## Y6ThSe8 (Cmmm)
DFT (r2SCAN) results
bulk modulus B0: 72 GPa